Within a mean-field microkinetic model on r2SCAN+rVV10//rev-vdW-DF2 (worse than guessing on published processes), thermal atomic layer deposition of Pt on Pt(111) from PtF6 and CH3CH2OH, with PtF6 dosed first (doses: 10 Pa for 2 s then 100 Pa for 10 s, with 5 s purges) (remark: this model missed its lab check; no growth of Pt, with solid C favoured; that may be false, as this functional puts deposition too far uphill) is found to have a net Pt loading per cycle at T = 300 °C of 0.00 atoms/nm².